Within r²SCAN ΔSCF, an O atom (neighbours Ga at 1.81 Å (which has 4 O), Zn at 1.92 Å (4 O), In at 2.12 Å (5 O); 3.58 Å from the defect) at an O vacancy holding one H (charge -1; as H on metal; the missing O was bonded to 2 In and 1 Ga; nearest metals Ga at 1.8 Å, In at 2.2 Å, Zn at 2.7 Å, Ga at 3.0 Å and In at 3.2 Å) in InGaZnO4 in a low-density amorphous state at 4.75 g/cm³ (remark: not checked against measurements; a learned potential made the glass; it may ionize in a larger cell; metals trap two of the electrons, and in HSE06 such forms are almost never as stable as charge +1; without the cell's charged background, about 0.2 eV higher per unit of positive charge) is found to have an O 1s core-level binding energy shift relative to the O average in the defect-free film of -0.32 eV.